{"formula": "LaTi₂Ga₂", "sg": "I4/mmm", "case": "keeping the LaSc₂Ga₂ lattice", "xc": "LAK", "density of states within about 0.2 eV of the Fermi energy [states/eV per atom]": 0.856, "spin polarisation in the vicinity of the Fermi level [%]": 13.04, "maximum site-projected spin moment [Bohr magnetons]": 0.897}
{"formula": "L12 TiNi₃", "xc": "r2SCAN+rVV10", "density of states within about 0.2 eV of the Fermi energy [states/eV per atom]": 0.402, "⟨vF⟩ [10⁵ m/s]": 2.151}
{"formula": "V3C2N", "sg": "Immm", "case": "+1.5% biaxial strain in the (001) plane", "xc": "HISS", "density of states within about 0.2 eV of the Fermi energy [states/eV per atom]": 0.385, "E(ε) − E(0) [meV/atom]": 9.195, "avg. in-plane stress (+ = tension) [GPa]": 11.34}
{"formula": "LaTiPd2", "sg": "P4/mmm", "case": "on the lattice of LaScPd2", "xc": "DFT (LDA)", "density of states within about 0.2 eV of the Fermi energy [states/eV per atom]": 1.236}
{"formula": "MoZn₂Al", "sg": "P4/mmm", "case": "sheared by +4.5% between the [100] and [001] axes", "xc": "DFT (LDA)", "density of states within about 0.2 eV of the Fermi energy [states/eV per atom]": 0.645, "⟨vF⟩ [10⁵ m/s]": 3.369, "E(ε) − E(0) [meV/atom]": 9.541, "shear stress component [GPa]": 4.929}
{"formula": "Ta5Al", "sg": "Cmmm", "xc": "r2SCAN-L", "density of states within about 0.2 eV of the Fermi energy [states/eV per atom]": 0.979}
{"formula": "V₂N", "sg": "Pnnm", "xc": "HSEsol", "density of states within about 0.2 eV of the Fermi energy [states/eV per atom]": 0.429}
{"formula": "AlZr₂Ti", "sg": "P4/mmm", "xc": "DFT (LDA)", "density of states within about 0.2 eV of the Fermi energy [states/eV per atom]": 1.012, "⟨vF⟩ [10⁵ m/s]": 3.497}
{"formula": "Pd4Sn", "sg": "Cmmm", "xc": "TM", "density of states within about 0.2 eV of the Fermi energy [states/eV per atom]": 0.519}
{"formula": "Y₂AgSi", "sg": "Fm3̄m", "case": "keeping the La₂AgSi lattice", "xc": "LDA+SOC", "density of states within about 0.2 eV of the Fermi energy [states/eV per atom]": 1.010, "⟨vF⟩ [10⁵ m/s]": 2.719}
{"formula": "Ti₂CuGe", "sg": "P4/mmm", "case": "(001)-plane biaxial strain: +0.5%", "xc": "hybrid DFT (HSE06)", "density of states within about 0.2 eV of the Fermi energy [states/eV per atom]": 0.683, "⟨vF⟩ [10⁵ m/s]": 3.395, "E(ε) − E(0) [meV/atom]": 0.456, "avg. in-plane stress (+ = tension) [GPa]": 0.848}
{"formula": "Sc₂RuIr", "sg": "P4/mmm", "case": "keeping the Sc₂RuNi lattice", "xc": "DFT (PBEsol)", "remark": "doubtful", "density of states within about 0.2 eV of the Fermi energy [states/eV per atom]": 0.367}
{"formula": "Mn₂GaB₆", "sg": "R3̄m", "case": "keeping the Al₂GaB₆ lattice", "xc": "DFT (PBEsol)", "density of states within about 0.2 eV of the Fermi energy [states/eV per atom]": 0.416, "spin polarisation in the vicinity of the Fermi level [%]": 63.26, "maximum site-projected spin moment [Bohr magnetons]": 2.662}
{"formula": "Hf₆NiGe₂", "sg": "P6̄2m", "case": "under uniaxial strain of -0.5% in the [0001] direction", "xc": "DFT (r2SCAN)", "density of states within about 0.2 eV of the Fermi energy [states/eV per atom]": 0.776, "E(ε) − E(0) [meV/atom]": 0.186, "stress along the uniaxial loading direction (positive for tension) [GPa]": -0.535}
{"formula": "Ga₄N₃Sb", "sg": "Pm", "xc": "DFT (r2SCAN)", "density of states within about 0.2 eV of the Fermi energy [states/eV per atom]": 0.172}
{"formula": "AgZr₂Al", "sg": "P4/mmm", "case": "keeping the MgZr₂Al lattice", "xc": "DFT (LDA)", "density of states within about 0.2 eV of the Fermi energy [states/eV per atom]": 0.857, "⟨vF⟩ [10⁵ m/s]": 3.961}